Simulation summary

In3RhGa2 (No. 71)
functional: MACE-MPA-0 (machine-learned potential)
lowest optical-branch frequency at the BZ center (negative for an imaginary mode): 28.43 cm-1